Formula & Case & Functional & Remark & Result \\
\hline
NH$_2$-terminated α-cristobalite SiO$_2$(101) (4.9 NH$_2$/nm²) & band of the antisymmetric N-H stretch of hydrogen-bonded NH2 bonded to Si (one mode per cell) at the reacting site after the step N-H* + Hf(NEtMe)4 → N-Hf(NEtMe)3* + HNEtMe, 1.6 nm² supercell & DFT (PBEsol) & not checked against measurements; one of several forms of this termination; the product may have lower forms; rough, from few k-points & absolute IR intensity A per cell (E ∥ surface, both directions summed) 840 km/mol \\
β-Si$_3$N$_4$(0001) with NH$_2$ and NH coverages of 6.0 and 6.0 nm⁻² & band of the bend of NH bonded to two Si (the lower in wavenumber of 2 such; one mode per cell) at the reacting site before the step N-H* + SiMe2(NMe2)2 → N-SiMe2(NMe2)* + HNMe2, 1.5 nm² supercell & DFT (PBEsol) & not checked against measurements; less sure, as it couples to atoms that were held & IR band intensity per simulation cell (electric field along the surface normal) 13 km/mol \\